First-principles data

## Ca4NSbBr2 [I-4m2], at 1 GPa
GGA-PBEsol results
remark: doubtful
hole mass (harmonic mean over directions): 0.863 m_e